Computed values

MgCdS2 (P-4m2) by HSE06@PBE → calculated Eg 3.1 eV